{"compound": "In3Ga3N2As4", "space_group": "Cm", "system": "neutral As vacancy (site 3 of 3), 36-atom cell", "method": "r2SCAN", "mean radial displacement of the defect's first coordination shell (positive outward) [Å]": -0.131, "largest displacement magnitude among host-lattice atoms [Å]": 0.559}
{"compound": "arsenopyrite-type FeAsSe(0 1 0) surface", "system": "film thickness 14.5 Å", "method": "SevenNet-l3i5 (machine-learned potential)", "γ_surf [J m-2]": 0.87}
{"compound": "rhombohedral InAl4P4As", "space_group": "R3m", "system": "neutral In vacancy, 40-atom simulation cell, with respect to the elemental phases", "method": "r2SCAN", "remark": "doubtful", "defect formation energy [eV]": 4.20}
{"compound": "Ti3SiO8", "space_group": "Pm", "method": "HSE06", "calculated widest band gap in the vicinity of the Fermi level [eV]": 4.308, "calculated HOMO-LUMO gap [eV]": 4.308}
{"compound": "RhCo3Pt", "space_group": "R3m", "method": "MACE-MPA-0 (machine-learned potential)", "ΔE_f [eV per atom]": 0.06}
{"compound": "rhombohedral Li3CuCl4(11-20) surface", "space_group": "R3m", "system": "film thickness 5.7 Å", "method": "r2SCAN", "E_vac − E_CBM [eV]": 2.21}
{"compound": "trigonal TaNb6MoC4", "space_group": "P3m1", "system": "neutral Nb antisite on the Mo site, 48-atom supercell", "method": "r2SCAN", "DOS within ~0.4 eV of E_F [states/eV per atom]": 0.393}
{"compound": "rhombohedral CoPtNi3(11-20) surface", "space_group": "R3m", "system": "film thickness 6.4 Å", "method": "PBEsol", "DOS within ~0.2 eV of E_F [states/eV per atom]": 1.441, "spin polarization P close to the Fermi level [%]": -69.08, "max. atomic spin moment m_s [μ_B]": 1.952}